Computed values

compound	case	theory	remark	result
a free-standing (001) film of 8 cation layers cut from tetragonal (P42/nmc) Hf0.5Zr0.5O2	indexed on a 3.6 × 3.6 × 5.2 Å cell, Hf and Zr in alternate planes, with 2 × (O replaced by 2 F) on each face per 26 Å² cell	r²SCAN+rVV10	not checked against measurements; it may have no barrier to the lower form; only metastable	surface energy per unit area (mean of both faces, relative to the crystal and free HF and H2O at 0 K) -0.86 J/m²; formation energy relative to bulk monoclinic P21/c and gas-phase HF and H2O at 0 K -78.3 meV per cation; oxygen-to-fluorine substitution energy of the bare film per O replaced by 2 F (reactant HF, byproduct H2O, negative if favorable) -2.055 eV; energy relative to the most stable structure found for this film 82 meV per cation; absolute value of the vacuum-level discontinuity across the film 0.04 eV; IE shift vs. bare film (from bulk Ev, avg. of both faces) 0.53 eV
T-phase (P42/nmc) HfO2 (001) film with 2 layers of metal ions and vacuum on both sides	planes indexed using lattice constants 3.6, 3.6, 5.2 Å, after adsorption of 2 H2O on each face of the 25 Å² cell	PBEsol on r²SCAN+rVV10 geometries	the same calculation in r2SCAN+rVV10 missed its lab check; it may have no barrier to the lower form; only metastable	surface energy per unit area (mean of both faces, relative to the crystal and free H2O at 0 K) -0.11 J/m²